Crystal	Symmetry	Functional	Longitudinal sound velocity vl (polycrystalline) [km s⁻¹]	Isotropic aggregate VS [km s⁻¹]	θD from elastic constants [K]
ordered Ba1.5Sr0.5CdSb2	Cm	PBEsol	3.182	1.798	181.2
AuCu2La3Mg3Zn3	Imm2	PBEsol	3.809	1.892	229.7
AlBaGeIn2	Imm2	PBEsol	3.647	1.989	222.9
SnPbGe10	Cm	PBEsol	4.186	2.377	268.3
Co3Mn2Tl	Cmmm	PBEsol	5.159	2.693	385.8
ordered Ga1.5Al0.5PN	Pm	PBEsol	6.879	3.874	518.2
ordered SrSe0.75S0.25	Pm-3m	PBEsol	4.452	2.622	281.3
HfMgPtRu	F-43m	PET-MAD-S 1.6 (machine-learned potential)	4.328	2.204	290.9
RbLi2Bi	Fm-3m	PET-OMAD-S (machine-learned potential)	2.485	1.216	137.3
Al5AsBi2Se3	Pmm2	PBEsol	3.468	1.952	213.2
CuPtSb	F-43m	PET-MAD-S 1.6 (machine-learned potential)	3.424	0.930	119.0
K3La2S6Tb	C2/m	r2SCAN	4.565	2.657	288.5
BMg2Pt6	Fm-3m	PET-MAD-S 1.6 (machine-learned potential)	4.124	2.075	282.5
Pd9InSn2	P-3m1	HSE06	4.577	2.253	299.0
Ba2Se6SnTi	Fm-3m	LDA	3.965	2.023	226.7
AlGa3NPSb2	Pm	PBEsol	4.785	2.637	319.2